Simulation summary

According to r²SCAN + harmonic transition-state theory, migration of the F interstitial in tungsten monocarbide (WC) (No. 187) (via kick-out of C by F, along the fastest direction [001], p(F₂) = 1 bar, assuming a dilute solution and no compound formation) (remark: not checked against measurements; a lower path may have been missed) has a log10 of the permeability in atoms/(m s) (100 °C) of -62.5, a log10 of the permeability in atoms/(m s) (400 °C) of -26.5 and a log10 of the permeability in atoms/(m s) (800 °C) of -9.7. At the HISS level, a Ge vacancy near the interface of HfO₂/SiO₂ on Si₀.₇₅Ge₀.₂₅(001) pseudomorphically strained to Si (7.3 Å into the Si0.75Ge0.25 from interface 4, the lower (001) face of Si0.75Ge0.25 against SiO2, at a site bonded to 1 Ge + 3 Si, Fermi level at the VBM of Si0.75Ge0.25, against Ge) (remark: one site in one model; the defect moves or rebonds away from this site; not checked against measurements) shows a formation energy (charge 0) of 4.11 eV.